DFT results

## methyl-functionalized amorphous SiO2 (model of SiOCH) with 2.8 Si-CH3/nm² and 1.4 OH/nm², reaction [C2H3O2]* + RuCpEt(CO)2 → [C2H3O2]Ru(C5H5)Et(CO)* + CO (RuCpEt(CO)2 = dicarbonyl(cyclopentadienyl)(ethyl)ruthenium) at a full inhibitor layer of acetic acid (bound by AcOH + OH* → C2H3O2* + H2O; 0.7 per nm²), surface cell area 1.45 nm²
ωB97M-V//r2SCAN+rVV10 results
remark: not checked against measurements; an unconfirmed saddle; one patch of a glass that a learned potential made; the slab may have a lower form
TS energy relative to separated reactants: 1.73 eV
activation barrier relative to the adsorbed state: 2.36 eV